r2SCAN+rVV10 predicts that an isolated slab with 6 metal-atom layers built from bulk ferroelectric Pca21 ZrO2 in the (001) orientation (polar along c, 1×2 in-plane supercell, 2 ion pairs adsorbed (OH⁻ on the positive side, H⁺ on the negative side), 1 substitutional calcium on zirconium sites and 1 oxygen vacancy per 53 Å² supercell, dopants in the cation plane nearest the positive polar surface) (remark: not checked against measurements; the doped film is only metastable) has a solution energy (taking up rock-salt CaO and giving off monoclinic ZrO2) of -0.455 eV per Ca.
LDA on r2SCAN+rVV10 geometries predicts that an isolated slab with 6 metal-atom layers built from bulk ferroelectric Pca21 Hf0.5Zr0.5O2 in the (100) orientation (c-axis polar, Hf and Zr planes alternating, 1×2 supercell, no adsorbates, 1 Ca replacing Hf plus 1 O vacancy per 51 Å² cell, dopants in the mid-film layers) (remark: not checked against measurements; the doped film is only metastable; includes a rearrangement of a face) has a solution energy (taking up rock-salt CaO and giving off monoclinic HfO2) of 1.063 eV per Ca.